DFT results

1. RbHg3Br7 (#12): r2SCAN+rVV10 hole mass (along b) 1.0 m_e, hole mass (at 7° from [10−1]) 1.5 m_e, hole mass (at 26° from [101]) 6.7 m_e
2. Ag5(PO4)Te (#129): HSE06 theoretical band gap 1.38 eV